Calculated properties

HSE06 predicts that a (10-11) surface slab of LaZn2As2 (slab thickness of about 10 Å, surface indexed in the ordered cell) has a WF of 3.3 eV.

r²SCAN+SOC gives the (100) surface of MgAuCu2 (I4/mmm) (3.9 Å film) a WF of 4.0 eV.

PBEsol gives the (100) facet of YNi2Al2 (I4/mmm) (film thickness 7.9 Å) a WF of 4.1 eV.

HSE12s gives the (11-20) facet of CaCoNi2Ga4 (R-3m) (film thickness 4.0 Å) a WF of 4.1 eV.

HSE06 predicts that the (100) facet of ZrNb2VN4 (Imm2) (film thickness 7.4 Å) has a WF of 3.7 eV.

HISS predicts that the (100) facet of V5Ru2Fe (I4/mmm) (film thickness 8.3 Å) has a WF of 4.9 eV.

r2SCAN predicts that the (110) facet of AuSb (Fm-3m) (film thickness 10.0 Å) has a WF of 4.8 eV.

HSE03 gives the (110) surface of Au2Al (Fm-3m) (4.2 Å film) a WF of 4.7 eV.

r2SCAN predicts that the (100) facet of Mg2LaPd2 (I4/mmm) (film thickness 4.1 Å) has a WF of 3.4 eV.

r²SCAN+rVV10+SOC gives the (010) surface of VWMo2Si8 (Cmm2) (3.9 Å film) a WF of 4.5 eV.

HSE06 predicts that the (110) facet of Mg5Rh4Pd (P4/mmm) (film thickness 8.8 Å) has a WF of 4.2 eV.

HISS predicts that the (10-10) facet of Sc3Rh2In3 (P-62m) (film thickness 12.8 Å) has a WF of 3.5 eV.

PBEsol gives the (100) facet of Zr5GaSn2 (I4/mcm) (film thickness 11.1 Å) a WF of 4.1 eV.

PBEsol gives the (11-20) facet of PtAu3 (R-3m) (film thickness 4.3 Å) a WF of 5.2 eV.

optB88-vdW predicts that the (110) facet of Ir3Rh5 (P4/mmm) (film thickness 3.8 Å) has a WF of 5.7 eV.

vdW-DF-cx predicts that the (100) facet of TaCo2Ni (I-4m2) (film thickness 7.2 Å) has a WF of 4.2 eV.

PBEsol predicts that the (100) facet of Ba2Mn3As2O2 (I4/mmm) (film thickness 3.9 Å) (remark: not the ground state) has a WF of 2.7 eV.

r2SCAN gives the (010) facet of silver(II,III) oxide (P21/c) (film thickness 4.6 Å) a WF of 6.5 eV.

mBEEF predicts that a (110) surface slab of MgNi2Ga (thickness ≈ 8 Å, Al substituted for the outermost Ga) has a WF of 4.5 eV.

HISS gives a (101) surface slab of PdAuAl4 (approximately 14 Å thick, {111} in cubic notation, with gallium replacing the outermost aluminum) a WF of 4.5 eV.

HSE06 gives the (110) facet of HfZr2Ag (P4/mmm) (film thickness 4.4 Å) a WF of 4.0 eV.

HSE06 predicts that the (110) surface of Nb2RhCo (P4/mmm) (7.9 Å film) has a WF of 4.1 eV.

HSE06 gives a (001) film of Pb8Te (about 10 Å thick, with Sr for the outermost Pb) (remark: doubtful: this k-mesh is coarse for a metal) a WF of 3.3 eV.

BLYP gives the (001) facet of Sc2InN (Cmcm) (film thickness 11.2 Å) a WF of 3.0 eV.

r2SCAN gives the (010) facet of Pd2Se3 (Pbcn) (film thickness 13.0 Å) a WF of 5.5 eV.

BEEF-vdW predicts that the (100) facet of YFeSi (P4/nmm) (film thickness 10.0 Å) has a WF of 3.7 eV.

HISS gives the (10-10) surface of LaPdSn (P-62m) (19.7 Å film) a WF of 2.7 eV.

HSE06 gives the (001) surface of Cu2InSn (Pmmn) (21.3 Å film) a WF of 3.9 eV.

r2SCAN predicts that the (100) facet of HfMoN (P4/nmm) (film thickness 9.5 Å) has a WF of 3.5 eV.

r2SCAN gives the (101) surface of MgTaN2 (I41/amd) (11.5 Å film) a WF of 2.9 eV.

r2SCAN predicts that the (10-10) facet of Mn2ZnC (P63/mmc) (film thickness 7.3 Å) has a WF of 3.8 eV.

r²SCAN+D3(BJ) gives the (110) facet of Mg4La2PtAg (Amm2) (film thickness 5.8 Å) a WF of 3.4 eV.